Simulation summary

PrAsSe [P4/nmm] was studied in r²SCAN, where its average net Bader charge per Pr atom equals 1.79 e, its average net Bader charge per As atom equals -0.56 e and its average net Bader charge per Se atom equals -1.23 e.
YNi3Al2 [P6/mmm] was studied in r²SCAN, where its average net Bader charge per Y atom equals 1.68 e, its average net Bader charge per Ni atom equals -1.56 e and its average net Bader charge per Al atom equals 1.50 e.
Cs4SeF2 [Cmcm] was studied in r²SCAN+rVV10, where its average net Bader charge per Cs atom equals 0.81 e, its average net Bader charge per Se atom equals -1.45 e and its average net Bader charge per F atom equals -0.89 e.
C11H12O4 [Cc] was studied in r²SCAN+rVV10, where its average net Bader charge per C atom equals 0.30 e, its average net Bader charge per H atom equals 0.11 e and its average net Bader charge per O atom equals -1.16 e.
Within r²SCAN+rVV10, SbSe2 [P-3m1] is found to have an average net Bader charge per Sb atom of 1.09 e and an average net Bader charge per Se atom of -0.55 e.
Within r²SCAN, Sb5O6(PO4) [P212121] is found to have an average net Bader charge per Sb atom of 2.00 e, an average net Bader charge per P atom of 3.86 e and an average net Bader charge per O atom of -1.38 e.
Within r²SCAN, TiTa4B6 [Cmmm] is found to have an average net Bader charge per Ti atom of 1.54 e, an average net Bader charge per Ta atom of 1.14 e and an average net Bader charge per B atom of -1.02 e.
CaMg5In2 [Immm] was studied in r²SCAN, where its average net Bader charge per Ca atom equals 1.30 e and its average net Bader charge per In atom equals -2.80 e.
Within r²SCAN, La8IrGa2 [C2/m] is found to have an average net Bader charge per La atom of 0.74 e, an average net Bader charge per Ir atom of -2.41 e and an average net Bader charge per Ga atom of -1.77 e.
Within r²SCAN+U, CsCoAcF6 [Imma] is found to have an average net Bader charge per Cs atom of 0.93 e, an average net Bader charge per Co atom of 1.53 e, an average net Bader charge per Ac atom of 2.48 e and an average net Bader charge per F atom of -0.82 e.
SrPb5Br12 [C2/m] was studied in r²SCAN+rVV10, where its average net Bader charge per Sr atom equals 1.58 e, its average net Bader charge per Pb atom equals 1.20 e and its average net Bader charge per Br atom equals -0.63 e.
CaZn2Ge2 [P4/nmm] was studied in r²SCAN, where its average net Bader charge per Ca atom equals 1.42 e, its average net Bader charge per Zn atom equals 0.07 e and its average net Bader charge per Ge atom equals -0.78 e.
V2Pd8Au [C2/m] was studied in r²SCAN, where its average net Bader charge per V atom equals 1.23 e, its average net Bader charge per Pd atom equals -0.28 e and its average net Bader charge per Au atom equals -0.22 e.
Within r²SCAN, Y8P4Se3S [R-3m] is found to have an average net Bader charge per Y atom of 1.79 e, an average net Bader charge per P atom of -2.06 e, an average net Bader charge per Se atom of -1.51 e and an average net Bader charge per S atom of -1.57 e.
Within r²SCAN, Fe2Pd5Au5 [C2/m] is found to have an average net Bader charge per Fe atom of 0.93 e, an average net Bader charge per Pd atom of -0.09 e and an average net Bader charge per Au atom of -0.28 e.
MgHfN2 [Pnma] was studied in r²SCAN, where its average net Bader charge per Mg atom equals 1.71 e, its average net Bader charge per Hf atom equals 2.35 e and its average net Bader charge per N atom equals -2.03 e.
Y8CuSe4S3 [R-3m] was studied in r²SCAN, where its average net Bader charge per Y atom equals 1.71 e, its average net Bader charge per Cu atom equals -2.25 e, its average net Bader charge per Se atom equals -1.56 e and its average net Bader charge per S atom equals -1.72 e.
Within r²SCAN, Ti4Ru3Pt [Pmmm] is found to have an average net Bader charge per Ti atom of 1.46 e, an average net Bader charge per Ru atom of -1.38 e and an average net Bader charge per Pt atom of -1.72 e.
Mg4Ag5Zn [P4/mmm] was studied in r²SCAN, where its average net Bader charge per Mg atom equals 1.56 e, its average net Bader charge per Ag atom equals -1.29 e and its average net Bader charge per Zn atom equals 0.20 e.
Within r²SCAN, Sr5Al2Sn5 [C2/m] is found to have an average net Bader charge per Sr atom of 1.35 e, an average net Bader charge per Al atom of 0.52 e and an average net Bader charge per Sn atom of -1.56 e.
Within r²SCAN+U, La2ZnMnO6 [C2/m] is found to have an average net Bader charge per La atom of 2.16 e, an average net Bader charge per Zn atom of 1.39 e, an average net Bader charge per Mn atom of 1.98 e and an average net Bader charge per O atom of -1.28 e.
Within r²SCAN+rVV10, CsRb2GaBi2 [Ibam] is found to have an average net Bader charge per Cs atom of 0.65 e, an average net Bader charge per Rb atom of 0.72 e, an average net Bader charge per Ga atom of 0.16 e and an average net Bader charge per Bi atom of -1.12 e.
Within r²SCAN+rVV10, CsRb3Au2P2 [Pm] is found to have an average net Bader charge per Cs atom of 0.70 e, an average net Bader charge per Rb atom of 0.75 e, an average net Bader charge per Au atom of -0.51 e and an average net Bader charge per P atom of -0.96 e.
Within r²SCAN+rVV10, C15H10ClNO4S [P-1] is found to have an average net Bader charge per C atom of 0.12 e, an average net Bader charge per H atom of 0.19 e, an average net Bader charge per O atom of -1.28 e, an average net Bader charge per N atom of -1.52 e, an average net Bader charge per S atom of 3.22 e and an average net Bader charge per Cl atom of -0.24 e.
Within r²SCAN, Y5Ir2Pd [I4/mcm] is found to have an average net Bader charge per Y atom of 1.46 e, an average net Bader charge per Ir atom of -2.46 e and an average net Bader charge per Pd atom of -2.37 e.
La2PdPt3Sn2 [P3m1] was studied in r²SCAN, where its average net Bader charge per La atom equals 1.65 e, its average net Bader charge per Pd atom equals -0.67 e, its average net Bader charge per Pt atom equals -1.17 e and its average net Bader charge per Sn atom equals 0.44 e.
Zr4TiZn3 [P4/mmm] was studied in r²SCAN, where its average net Bader charge per Zr atom equals 0.80 e, its average net Bader charge per Ti atom equals 0.17 e and its average net Bader charge per Zn atom equals -1.12 e.
YCu4ZnGa2 [R-3m] was studied in r²SCAN, where its average net Bader charge per Y atom equals 1.69 e, its average net Bader charge per Cu atom equals -0.42 e, its average net Bader charge per Zn atom equals 0.17 e and its average net Bader charge per Ga atom equals -0.09 e.
Within r²SCAN, Mn2Ni2GeSi [Pmc21] is found to have an average net Bader charge per Mn atom of 0.72 e, an average net Bader charge per Ni atom of -0.46 e, an average net Bader charge per Ge atom of -0.46 e and an average net Bader charge per Si atom of -0.06 e.
Within r²SCAN, Y3Ir7Ga2 [R-3m] is found to have an average net Bader charge per Y atom of 1.78 e, an average net Bader charge per Ir atom of -0.90 e and an average net Bader charge per Ga atom of 0.48 e.
Within r²SCAN+rVV10, Rb2Na2P2Se6 [C2/m] is found to have an average net Bader charge per Rb atom of 0.81 e, an average net Bader charge per Na atom of 0.85 e, an average net Bader charge per P atom of 0.47 e and an average net Bader charge per Se atom of -0.71 e.
Within r²SCAN+rVV10, AlPoBr [P21/c] is found to have an average net Bader charge per Al atom of 1.95 e, an average net Bader charge per Po atom of -1.14 e and an average net Bader charge per Br atom of -0.81 e.